Simulation summary

- p(2×2) asymmetric-dimer structure of clean Si(100), reaction GeCl4 → GeCl3* + Cl*, 1.18 nm² cell, gas at 10 Pa: transition-state theory on rev-vdW-DF2//r2SCAN+rVV10 (remark: this method missed its lab check on sticking probabilities; a lower path may exist; a lower, reacted state exists) log10 of the site-normalized net reaction rate in s⁻¹ at 150 °C, with competing channels neglected 3.8, log10 of the site-normalized net reaction rate in s⁻¹ at 250 °C, with competing channels neglected 3.3, log10 of the site-normalized net reaction rate in s⁻¹ at 350 °C, with competing channels neglected 2.9, log10 of the site-normalized net reaction rate in s⁻¹ at 450 °C, with competing channels neglected 2.6
- 4-formula-unit perovskite SrTiO3 cell containing 2 Al in place of Ti and 1 vacant O site, lowest arrangement found, stress-free, space group P4/mmm, pseudocubic axes a ≤ b ≤ c: DFT-PBEsol (remark: the same calculation in r2SCAN+rVV10 missed its lab check; omits the quantum motion that keeps real SrTiO3 non-polar) soft-mode frequency ωs in the a direction 51 1/cm, frequency of the soft mode polarized along b 51 1/cm, soft-mode wavenumber along c 111 1/cm, soft-mode dielectric strength normalised to the sum over all polar phonons (E ∥ a) 0.12, fractional soft-mode contribution to ε_ion along b 0.12, soft-mode dielectric strength normalised to the sum over all polar phonons (E ∥ c) 0.79
- a-MoO3 with 4.1 OH/nm² (Mo native oxide model), reaction HfCp(NMe2)3 → Hf(C5H5)(NMe2)2* + NMe2* (HfCp(NMe2)3 = (cyclopentadienyl)tris(dimethylamido)hafnium), 1.46 nm² cell: HSE06-D3(BJ)//r2SCAN+rVV10 (remark: not checked against measurements; its electronic state is in doubt; one patch of a glass that a learned potential made) reaction energy to the adsorbed products relative to the separated reactants (annealed surface) -1.66 eV
- amorphous WO3 with 4.1 × 10¹⁴ OH/cm² (model of W native oxide), reaction O-H* + MoF6 → O-MoF5* + HF, 1.46 nm² cell: r2SCAN+rVV10 (remark: one patch of a glass that a learned potential made) q_Bader of the reacting O atom at the transition state -1.16 e, q_Bader of the reacting H atom at the transition state 0.70 e, q_Bader of the reacting Mo atom at the transition state 3.16 e, q_Bader of the reacting F atom at the transition state -0.69 e
- interlayer of oxygen (14.7 atoms/nm²) sandwiched between the Al-terminated and Al2-terminated (110) surfaces of θ-phase CuAl2, listed from the bottom up, close-packed rows parallel: RPBE (remark: the same calculation in r2SCAN missed its lab check; an idealized interface; the parted faces rebuild; a lower structure may exist) work of separation along the weakest cleavage plane 0.99 J m-2
- TaN (P-6m2), WC-type structure, under a constant hydrostatic pressure of 8 GPa, in shear on (0001) along [1-100], other stresses relaxed, stress and strain counted from the hydrostatic state: DFT-r2SCAN (remark: not checked against measurements) ideal shear strength (first maximum of the true stress) 31.8 GPa, engineering shear strain at peak shear stress 16.4 %
- layered hexagonal (held flat) GaN with Lu on 8.33% of the cation sites, clamped to the wurtzite phase's (0001) plane at +3% biaxial strain, one quasi-random Ga44Lu4N48 cell: DFT-r2SCAN (remark: not checked against measurements) lattice constant a 3.325 Å, c-axis lattice parameter 4.807 Å
- reaction of [Co(NH3)2(H2O)4]²⁺ with NH3 in water to give [Co(NH3)3(H2O)3]²⁺ and H2O: PBE0-D3(BJ)/SMD//B3LYP-D4 with 12 explicit outer waters (remark: the same calculation in ωB97M-V/SMD missed its lab check; the method's mean absolute error on like measurements is 2.2 log units) log₁₀ K_bind (25 °C) 2.3
- O atom elimination from VO2F upon gas-phase electron capture to leave the VOF⁻ anion: B2GP-PLYP-D3(BJ)//ωB97X-D3(BJ) (remark: not checked against measurements) Eth (thermochemical, 0 K) 4.70 eV
- normal Si-Si bond near the interface between SiO2 and Si0.75Ge0.25(001) strained to the Si lattice constant, 1.4 Å into the Si0.75Ge0.25 from interface 1, at a site bonded to 1 O + 3 Si: TASK (remark: one site in one model; one charge is only metastable; the same calculation in HSE06 missed its lab check) Fermi level position above the Si0.75Ge0.25 VBM where the stable charge state changes between +2 and 0 -1.33 eV
- clean Si0.75Ge0.25(001)-2×1, strained to the lattice of Si (−1.0%), reaction AsH3(g) → AsH2* + H* (dissociative adsorption; AsH2 goes to the Si atom and H to the Ge atom) at the two atoms of one dimer (bare Si and bare Ge), 2.36 nm² cell: transition-state theory on r2SCAN+rVV10 (remark: this method missed its lab check on barriers; one random arrangement of the alloy) log10 of the rate constant in s⁻¹ from the adsorbed state at 800 °C 9.6, log10 of the rate constant in s⁻¹ from the adsorbed state at 1000 °C 10.1
- amorphous multicomponent oxide with In, Ga and Zn cations in a mole ratio of 2:1:2, In atom (bonded to 5 O at 2.09 to 2.20 Å), defect-free, quenched sample 3: r2SCAN with semicore states (remark: such values missed their lab check, which had only other elements; a learned potential made the glass) ¹¹⁵In NMR quadrupolar coupling parameter C_Q 140 MHz
- asymmetric 46.4° grain boundary (12 -11 5)/(16 -3 -5) (Σ29) in bcc Mo: DFT-PBEsol (remark: not checked against measurements) EGB 2.13 J m-2
- amorphous multicomponent oxide with In, Ga and Zn cations in a mole ratio of 2:1:1, O atom (bonded to 1 In and 2 Ga; 2.59 Å from the defect) at interstitial H (charge +1; as a hydroxyl; nearest metals In at 2.7 Å, In at 2.7 Å, In at 2.8 Å, In at 3.2 Å and Ga at 3.4 Å): DFT-r2SCAN (remark: not checked against measurements; a learned potential made the glass; without the cell's charged background, about 0.2 eV higher per unit of positive charge; with the core hole its sign may differ) initial-state chemical shift of the O 1s binding energy from its mean in the defect-free film 0.14 eV, ΔEB(O 1s, initial state) with respect to the same site in the defect-free cell 0.36 eV
- α-quartz SiO2 (P3_221), fluorine at an interstitial site (F_{i}), charge 0, spin 1/2, about C1 symmetry, nucleus: Si with 4 O at 1.60 to 1.68 Å, 1.68 Å from the atom with the most spin: DD-PBE0 on HSE06 geometries Voronoi spin population of the atom -0.004 electrons
- one N atom replacing one O atom in amorphous In-Zn oxide (In:Zn atomic ratio 1:3), at an O site originally bonded to Zn at 1.93 Å, Zn at 1.96 Å, In at 2.17 Å, Zn at 2.19 Å: DFT-HSE06 (remark: a learned potential made the glass; not checked against measurements, and a related check on crystals missed; one site in one model) E(1+/1-) - E_VBM 1.65 eV
- β-Si3N4(0001) with 6.0 NH2/nm² and 6.0 NH/nm², band of the N-H stretch of weakly hydrogen-bonded NH bonded to two Si (one mode per cell) at the reacting site after the step N-H* + Si(nPr)Cl3 → N-Si(nPr)Cl2* + HCl, 1.5 nm² cell: rev-vdW-DF2 (remark: not checked against measurements; the product may have lower forms) IR intensity per cell with the field normal to the surface 15 km/mol
- amorphous In-Zn-O with In:Zn = 1:2, Zn atom (neighbours O at 1.92, 1.93 and 1.98 Å; nearest metal Zn at 2.72 Å; 2.02 Å from the defect) at an O vacancy (charge +1; the missing O was bonded to 4 Zn; nearest metals Zn at 1.9 Å, Zn at 1.9 Å, Zn at 2.0 Å, Zn at 2.4 Å and Zn at 3.4 Å): LAK on r2SCAN geometries (remark: not checked against measurements; a learned potential made the glass; it may ionize in a larger cell; the isotropic part lacks core polarization; this form is never the stable one in HSE06) A_iso(⁶⁷Zn) 121 MHz, principal ⁶⁷Zn HFCC (smallest in magnitude) 113 MHz, ⁶⁷Zn hyperfine coupling Ayy (intermediate-magnitude principal value) 115 MHz, principal value of A(⁶⁷Zn) with the largest magnitude 136 MHz
- gas-phase dissociation AlMe(iBu)⁺ → AlMe + iBu⁺ (rearranged): ωB97M-V//ωB97X-D3(BJ) (remark: not checked against measurements) dissociation energy at 0 K 2.32 eV
- Os (P6_3/mmc), freestanding 1.16-nm-diameter nanowire oriented along the [10-10] direction, 36 atoms per repeat: DFT-r2SCAN (remark: magnetic here, unlike the bulk, perhaps spuriously; functionals differ widely on its moments) maximum atomic magnetic moment 0.68 Bohr magnetons, lowest signed atom-resolved magnetic moment (positive along the largest moment) -0.05 Bohr magnetons, net magnetic moment per 36-atom cell (sum of atomic moments) 4.84 Bohr magnetons
- amorphous In-Ga-O with In:Ga = 1:1, O atom (bonded to 2 In and 2 Ga; 3.35 Å from the defect) at interstitial H (charge -1; as a hydroxyl; nearest metals Ga at 2.3 Å, In at 2.5 Å, In at 2.7 Å, In at 2.7 Å and In at 2.9 Å): LAK on r2SCAN geometries (remark: such values missed their lab check; a learned potential made the glass; metals trap two of the electrons, and in HSE06 such forms are almost never as stable as charge +1) ¹⁷O NMR quadrupolar coupling parameter C_Q -2.31 MHz
- GaN (F-43m), twin lamella three spacings thick on (111), both faces together: HSE06 on r2SCAN geometries (remark: not checked against measurements) fault energy per unit area -71.9 mJ/m²
- amorphous InGaZnO4 with a low mass density of 4.75 g cm⁻³, H atom (of a hydroxyl; nearest O at 0.968 and 2.42 Å; its O has Zn at 2.07 Å (which has 5 O), In at 2.09 Å (4 O)) at an O vacancy holding two H (charge +2; as one H on metal and a hydroxyl; the missing O was bonded to 2 In, 1 Ga and 1 Zn; nearest metals Zn at 2.0 Å, Ga at 2.1 Å, In at 2.6 Å, In at 2.7 Å and Ga at 3.3 Å): DFT-r2SCAN (remark: such values missed their lab check, which had only other elements; a learned potential made the glass) C_Q(²H) 0.299 MHz, ηQ 0.09
- dissociative electron attachment to gas-phase IrCl(CO)2 yielding Cl⁻ and Ir(CO)2: ωB97M-V//ωB97X-D3(BJ) (remark: not checked against measurements) Eth (thermochemical, 0 K) 0.19 eV
- the gas-phase reaction Ti(NiPr2)(OMe)3 → Ti(NHiPr)(OMe)3 + propene: r2SCAN-D4//PBE0-D3(BJ) (remark: not checked against measurements) enthalpy of activation at 298 K (one step) 265.1 kJ mol⁻¹
- gaseous PH(CF3), name: hydrido(trifluoromethyl)phosphorus: r2SCAN-D4//ωB97X-D3(BJ) (remark: not checked against measurements) ionisation energy (vertical) 10.50 eV, IE_ad (rearranged cation structure) 8.34 eV, electron affinity at the fixed neutral geometry 1.75 eV, AEA 1.94 eV, vertical photodetachment energy of the anion 2.05 eV
- an isolated pair of neutral Mg and Ba atoms, lowest electronic state found, relative to the separate atoms: scalar-relativistic ωB97M-V (remark: not checked against measurements) interaction potential at an internuclear distance of 0.2 Å 11532.7 eV, interaction potential at an internuclear distance of 0.25 Å 7123.4 eV, interaction potential at an internuclear distance of 0.3 Å 4743.9 eV, interaction potential at an internuclear distance of 0.35 Å 3275.6 eV, interaction potential at an internuclear distance of 0.4 Å 2306.1 eV, interaction potential at an internuclear distance of 0.45 Å 1670.0 eV
- cubic BN, arsenic substitutional on boron (As_{B}): G0W0@r2SCAN + r2SCAN relaxation energies (remark: an unsure finite-size correction; the host's gap may be too narrow; not converged with the cell's size; not checked against measurements) E(2+/1+) - E_VBM 4.43 eV
- gas-phase reaction Rh(iPr-amd)(C2H4)2 + H2 → RhH(C2H4)2 + HiPr-amd, iPr-amd: N,N'-diisopropylacetamidinato: CCSD(T)//PBE0-D3(BJ) (remark: not checked against measurements) reaction enthalpy at 298 K 103.0 kJ mol⁻¹
- Al(CH3CH(CH2)CH3)Cp adsorbed on Al/Sc-terminated Al3Sc(111): r2SCAN+rVV10//rev-vdW-DF2 (remark: the same calculation in rev-vdW-DF2 missed its lab check) E_form (ref. Al(s), CH4(g), H2(g)) 8.17 eV
- baddeleyite-type HfO2, nitrogen-tin pair (N_{i}–Sn_{Hf}), charge +3, C1 symmetry, local vibrational mode: the highest of 2: PBEsol at r2SCAN's lattice (remark: its lab check passed, but had no case like this; the structure may be metastable in r2SCAN) harmonic frequency calculated in the 96-atom host supercell with one k-point 1018 1/cm
- CoZrP (Pnma), r2SCAN structure, axes b < a < c: r2SCAN + SOC a-axis ρ₀λ figure of merit in the constant-mean-free-path approximation 181 ×10⁻¹⁶ Ω m², (ρ₀λ)_b, constant mean free path 93.2 ×10⁻¹⁶ Ω m², ρλ along the c axis at constant λ 133 ×10⁻¹⁶ Ω m², resistivity times electron mean free path (same λ for all states, from the directional mean of the conductivity) 126 ×10⁻¹⁶ Ω m²